DFT results

HfZrCGe in P$\bar{6}$m2 by r2SCAN → cell length a 3.315 angstrom, c 13.61 angstrom